First-principles data

baddeleyite-type hafnia, B at an interstitial site, total spin moment of 0 μB in the +3 charge state and 1 μB in the +2 charge state, with a metastable structure in the +3 charge state
functional: DFT-HSE06
remark: one charge is never the lowest (negative U); the host also self-traps holes; such energies were too low in their lab check
photon energy of vertical emission on hole capture at charge +2, if radiative: 2.08 eV